DFT results

According to r2SCAN with HSE06 band edges, a Hf substitutional on Pb (Hf<sub>Pb</sub>) in orthorhombic perovskite ZrPbO<sub>3</sub> (space group Pbam) (on the 4g site with 4 O neighbours at a mean 2.50 Å, in the growth that favours it most, with chemical potentials relative to the elements of -6.42 eV for Hf and 0 eV for Pb) (remark: not converged with the cell's size; not checked against measurements) has a ΔE<sub>f</sub>(q = -1) with the Fermi energy at the VBM of 7.52 eV. At the r2SCAN+rVV10 with HSE06 band edges level, P at an interstitial site (P<sub>i</sub>) in sphalerite-type CdTe (in the growth that favours it most, with chemical potentials relative to the elements of 0 eV for P) (remark: a lower state may be missing; not checked against measurements) shows a ΔE<sub>f</sub>(q = +3) with the Fermi energy at the VBM of 1.80 eV, a ΔE<sub>f</sub>(q = +2) with the Fermi energy at the VBM of 1.75 eV, a ΔE<sub>f</sub>(q = +1) with the Fermi energy at the VBM of 1.78 eV, a ΔE<sub>f</sub>(q = 0) with the Fermi energy at the VBM of 2.63 eV, a ΔE<sub>f</sub>(q = -1) with the Fermi energy at the VBM of 3.74 eV and a formation energy for E<sub>F</sub> in the middle of the band gap of 2.56 eV. According to DFT-HSE06, a P substitutional on Y (P<sub>Y</sub>) in trigonal YOF (with the pure elements as reservoirs) (remark: a hybrid suits this metal reservoir poorly; not checked against measurements) has a ΔE<sub>f</sub>(q = -2) with the Fermi energy at the VBM of 17.08 eV. At the r2SCAN with HSE06 band edges + a hydrogenic model with r2SCAN's band mass level, a Se substitutional on As (Se<sub>As</sub>) in ordered AlSb<sub>0.125</sub>As<sub>0.875</sub> (space group F-43m) (an ordered alloy, on the 24g site with 4 Al neighbours at a mean 2.47 Å, in the growth that favours it most, with chemical potentials relative to the elements of -1.68 eV for Se and -1.25 eV for As) (remark: not checked against measurements) shows a ΔE<sub>f</sub>(q = 0) with the Fermi energy at the VBM of 0.86 eV. According to r2SCAN with HSE06 band edges, Pd at an interstitial site (Pd<sub>i</sub>) in zinc-blende AlP (in the growth that favours it most, with chemical potentials relative to the elements of -0.74 eV for Pd) (remark: a lower state may be missing; the defect may not keep this charge in a larger cell; an unsure finite-size correction; not checked against measurements) has a ΔE<sub>f</sub>(q = +3) with the Fermi energy at the VBM of 1.93 eV. According to r2SCAN+rVV10 with HSE06 band edges, an Ag substitutional on Ge (Ag<sub>Ge</sub>) in ordered GeSe<sub>0.75</sub>S<sub>0.25</sub> (space group P-1) (an ordered alloy, on the 2i site with 1 S + 2 Se neighbours at a mean 2.53 Å, in the growth that favours it most, with chemical potentials relative to the elements of 0 eV for Ag and 0 eV for Ge) (remark: not checked against measurements) has a ΔE<sub>f</sub>(q = -1) with the Fermi energy at the VBM of 1.00 eV and a formation energy for E<sub>F</sub> in the middle of the band gap of 0.27 eV. According to r2SCAN+rVV10 with HSE06 band edges, a vanadium substitutional on Mo in 2H-MoSe<sub>2</sub> (in the growth that favours it most, with chemical potentials relative to the elements of -2.57 eV for V and -2.25 eV for Mo) (remark: the defect may not keep this charge in a larger cell; not checked against measurements) has a ΔE<sub>f</sub>(q = +1) with the Fermi energy at the VBM of 0.77 eV. According to r2SCAN with HSE06 band edges, vanadium (V, which isn't a vacancy) on Mg's site in rutile MgF2 (space group P42/mnm) (in the growth that favours it most, with chemical potentials relative to the elements of 0 eV for V and -2.34 eV for Mg) (remark: an unsure finite-size correction; not checked against measurements) has a ΔE<sub>f</sub>(q = +3) with the Fermi energy at the VBM of -7.16 eV and a ΔE<sub>f</sub>(q = +2) with the Fermi energy at the VBM of -7.24 eV.